Compound & Space group & System & Functional & Remark & Result \\
\hline
Au3Ag5 (100) & I-4m2 & 4.1 Å thick layer & SevenNet-0 (machine-learned potential) & - & surface energy per unit area 0.85 J/m^2 \\
Cd2HgSe2Te & P3m1 & Sb substituting for Te, 1 in 4 & DFT-PBEsol & - & substitution energy 0.87 eV \\
CdZn2HgSe4 & I-4 & - & hybrid DFT (HSE06) & - & hole eff. mass (directional harmonic avg.) 0.232 m0; mixing energy relative to CdHg3Se4 and CdZn3Se4 in the I-42m structure -1.070 meV/atom \\
TiAg2 & P6/mmm & Cd-on-Ag substitution (CdAg), substituted fraction x = 1/18 & AM05 & doubtful: it includes the strain energy of another functional's geometry & substitution energy -0.22 eV \\
Ni4Cu3Al (100) & I4/mmm & 9.0 Å thick layer & SevenNet-0 (machine-learned potential) & - & surface energy per unit area 1.75 J/m^2 \\
Hf2TaMoGe2 & Pmc21 & - & WC & doubtful: it includes the strain energy of another functional's geometry & ΔH_f -0.63 eV atom⁻¹ \\
Sb4STe5 & C2/m & - & HSE06+D3 & - & volume 30.8 A^3/atom \\
In2PSb (010) & P21/m & 8.3 Å thick layer & BEEF-vdW & - & vacuum work function 4.58 eV \\
VCr (111) & Fd-3m & 13.3 Å thick layer & MS-B86bl & doubtful: it includes the strain energy of another functional's geometry & surface energy per unit area 3.32 J/m^2 \\
RbCrVCl6 & P312 & - & MACE-MPA-0 (machine-learned potential) & - & G_H 8.06 GPa; VRH-averaged elastic modulus E 20.61 GPa; elastic constant C11 41.23 GPa; elastic constant C12 14.50 GPa; elastic constant C13 7.78 GPa; elastic constant C33 15.51 GPa \\
Ba3SrRh4Co4Sn8 & I4mm & - & DFT (r2SCAN) & - & theoretical density 7.898 g/cm³; mean NN distance 2.788 angstrom; cell length a 6.464 angstrom; c-axis lattice parameter 21.10 angstrom; average distance d_avg from Ba to the 18 nearest atoms 3.548 angstrom; average distance d_avg from Sr to the 18 nearest atoms 3.522 angstrom \\
RbNa2AcI6 & R3 & - & hybrid DFT (HSE06) & - & theoretical widest band gap in the vicinity of the Fermi level 4.918 eV; theoretical gap between the highest occupied and lowest unoccupied levels 4.918 eV \\
AlB2-type HfB2 & - & Ta-on-Hf substitution (TaHf), substituted fraction x = 1/8 & LDA+SOC & - & DOS near E_F (about ±0.4 eV) 0.129 states/eV per atom \\
HfPt2S2Se4 & C2/m & sheet, 1 layer & HISS+SOC & - & theoretical bandgap 1.92 eV \\
HfZrSn (100) & Pnma & 11.7 Å thick layer & hybrid DFT (HSE06) & doubtful: it includes the strain energy of another functional's geometry & surface energy per unit area 1.78 J/m^2 \\
Pd3AgSe6 & R3 & neutral antisite Ag on the Pd sublattice (AgPd) (site 1 of 3), relative to the pure elements, supercell of 40 atoms & DFT-PBEsol & - & energy of formation 1.08 eV \\
Ti5V3O16 & P1 & - & MACE-MPA-0 (machine-learned potential) & - & aggregate shear-wave velocity V_S 4.124 km s⁻¹; Debye temperature derived from elastic moduli 618.4 K \\
TiVSn (001) & I4/mmm & 21.4 Å thick layer & DFT (r2SCAN) & - & surface energy per unit area 0.93 J/m^2 \\
TiRh2Al3 & - & (110)-oriented slab, approximately 8 Å thick, indexed in the unit cell of the ordered structure & DFT-PBEsol & - & DOS near E_F (about ±0.2 eV) 0.657 states/eV per atom \\
Si2N2O & Cmc21 & Pd substituting for Si, 1 in 24 & HLE17 & - & theoretical widest band gap in the vicinity of the Fermi level 4.048 eV; theoretical gap between the highest occupied and lowest unoccupied levels 0.474 eV \\
Na2MgZrSe4 & P2/m & - & DFT-PBEsol & - & volume 22.7 A^3/atom \\
NiCu3Al & R3m & - & SevenNet-l3i5 (machine-learned potential) & - & K_0 165 GPa \\
V2Ru3Fe3 & R3m & Cr substituting for V (14-fold site), 1 in 8 & DFT (r2SCAN) & doubtful & DOS near E_F (about ±0.4 eV) 0.582 states/eV per atom; spin polarisation near the Fermi level 3.87 %; total spin magnetic moment of the cell 39.67 μ_B; maximum spin magnetic moment on a single atom 3.170 μ_B \\
V3Mn2Al2 (10-11) & R-3m & 7.0 Å thick layer & DFT (r2SCAN) & doubtful & DOS near E_F (about ±0.2 eV) 0.575 states/eV per atom; spin polarisation near the Fermi level 13.21 %; maximum spin magnetic moment on a single atom 3.978 μ_B \\